crystal	space group	theory	result
LaInAlGe₂	P3m1	PBEsol	crystal density 5.968 g/cm³; average nearest-neighbor distance 2.745 angstrom; unit cell dimension a 4.453 angstrom; c lattice constant 6.902 angstrom; mean distance between the lanthanum site and the 6 closest atoms 3.124 angstrom
Rb₂K₂BeP₂	R3m	r2SCAN	crystal density 2.215 g/cm³; average nearest-neighbor distance 2.784 angstrom; unit cell dimension a 5.701 angstrom; c lattice constant 25.58 angstrom; mean interatomic distance between rubidium and its 4 nearest neighbouring atoms 3.450 angstrom; mean interatomic distance between potassium and its 4 nearest neighbouring atoms 3.443 angstrom
CuSiSbS	R3m	r2SCAN	crystal density 4.666 g/cm³; average nearest-neighbor distance 2.293 angstrom; unit cell dimension a 3.958 angstrom; c lattice constant 19.31 angstrom; mean distance between the antimony site and the 4 closest atoms 2.582 angstrom
Zr₃SnH	Pm3̄m	r2SCAN	crystal density 7.260 g/cm³; average nearest-neighbor distance 2.426 angstrom; unit cell dimension a 4.481 angstrom; mean distance between the zirconium site and the 2 closest atoms 2.241 angstrom